DFT results

r²SCAN predicts that a (110)-oriented surface of yttrium thorium nitride YTh3N [#221] has a surface energy of 1.25 J/m2. r²SCAN predicts that a (10-17)-oriented surface of platinum silver silicide Pt9Ag17Si [#160] has a surface energy of 1.23 J/m2.